DFT results

At the DFT (r2SCAN) level, La₃N₃Ni₂P₂ (space group I4/mmm, #139) shows a DOS within ~0.4 eV of EF of 0.303 states/eV per atom.

According to hybrid DFT (HSE06), B₂CV₆ (space group R3̄, #148) has a DOS within ~0.4 eV of EF of 0.509 states/eV per atom.

According to r2SCAN+SOC, Al₄Ni₃Pt (space group I4/mmm, #139) has a DOS within ~0.4 eV of EF of 0.416 states/eV per atom.

At the DFT (PBEsol) level, GdNiZn (space group P31m, #157) shows a DOS within ~0.4 eV of EF of 0.721 states/eV per atom, a spin polarisation in the vicinity of the Fermi level of -3.22 % and a largest local magnetic moment (spin contribution) of 6.982 μ_B.

At the HSE12s level, gold on the copper site in Co₂CuNb (space group Fm3̄m, #225) (1 in 8) shows a DOS within ~0.4 eV of EF of 0.222 states/eV per atom.

According to WC, palladium on the silver site (site 4 of 9) in Ag₉Au₃Sn₄ (space group P3m1, #156) (11.1% Pd) has a DOS within ~0.4 eV of EF of 0.357 states/eV per atom.

According to hybrid DFT (HSE06), Zn substituting for Ga in Ta2GaC (space group R3m) (25% Zn) has a DOS within ~0.4 eV of EF of 0.237 states/eV per atom.

According to HSE12s, Ta3W2 (space group I4/mmm) has a DOS within ~0.4 eV of EF of 0.793 states/eV per atom.

At the DFT (r2SCAN) level, Br substituting for S (site 2 of 2) in Y6As2PS3 (space group P-1) (1 in 9) shows a DOS within ~0.4 eV of EF of 0.324 states/eV per atom.

At the vdW-DF2 level, ordered Ti₄Al₁.₅Ga₁.₅ (space group C2/m, #12) shows a DOS within ~0.4 eV of EF of 0.644 states/eV per atom.

At the vdW-DF-cx level, AlGeNi (space group F4̄3m, #216) shows a DOS within ~0.4 eV of EF of 0.334 states/eV per atom.

According to vdW-DF2, lead on the copper site in Cu₂GeS₃ (space group Imm2, #44) (1 in 10) has a DOS within ~0.4 eV of EF of 0.205 states/eV per atom.

At the AM05 level, Ge₂NbTa₂Zr (space group P4mm, #99) shows a DOS within ~0.4 eV of EF of 0.466 states/eV per atom.

At the DFT (r2SCAN) level, a neutral ruthenium antisite on the rhodium site in Pt₆Rh₂Ru (space group C2/m, #12) (36-atom cell) shows a DOS within ~0.4 eV of EF of 1.392 states/eV per atom.

At the r2SCAN+SOC level, titanium on the zirconium site (next to 2 N and 2 Ru) in N₂RuZr₄ (space group Cmcm, #63) (1 in 16) shows a DOS within ~0.4 eV of EF of 0.453 states/eV per atom.

According to vdW-DF, iron on the iridium site in L12 Ir₃V (16.7% Fe) (remark: doubtful) has a DOS within ~0.4 eV of EF of 0.882 states/eV per atom, a spin polarisation in the vicinity of the Fermi level of -21.72 %, a total magnetic moment per cell of 1.592 μ_B and a largest local magnetic moment (spin contribution) of 2.255 μ_B.

According to AM05, cadmium on the silver site (site 1 of 3) in Ag₅Cu₄ (space group R3, #146) (1 in 20) has a DOS within ~0.4 eV of EF of 0.285 states/eV per atom.

At the DFT (LDA) level, Cr substituting for W in WRh3 (space group P63/mmc) (1 in 6) shows a DOS within ~0.4 eV of EF of 0.811 states/eV per atom, a spin polarisation in the vicinity of the Fermi level of 14.21 %, a total magnetic moment per cell of 1.385 μ_B and a largest local magnetic moment (spin contribution) of 1.888 μ_B.

At the DFT (PBEsol) level, Cr substituting for Mo (8-fold site) in Ti2Mo3 (space group R-3m) (1 in 21) shows a DOS within ~0.4 eV of EF of 1.025 states/eV per atom.

At the hybrid DFT (HSE06) level, bismuth on the silicon site in Ir₃Si (space group I4/mcm, #140) (1 in 8) shows a DOS within ~0.4 eV of EF of 0.373 states/eV per atom.

At the DFT (r2SCAN) level, phosphorus on the carbon site (site 7 of 8) in C₈Si₅W₃ (space group Pm, #6) (1 in 16) shows a DOS within ~0.4 eV of EF of 0.311 states/eV per atom.

At the DFT (r2SCAN) level, sodium on the tantalum site in AlCo₂Ta (space group Fm3̄m, #225) (1 in 8) shows a DOS within ~0.4 eV of EF of 0.311 states/eV per atom, a spin polarisation in the vicinity of the Fermi level of 75.99 %, a total magnetic moment per cell of 12 μ_B and a largest local magnetic moment (spin contribution) of 1.030 μ_B.

According to r2SCAN+SOC, BW₂ (space group I4/mcm, #140) has a DOS within ~0.4 eV of EF of 0.491 states/eV per atom.

According to DFT (LDA), Ge₂W (space group Fmmm, #69) has a DOS within ~0.4 eV of EF of 0.281 states/eV per atom.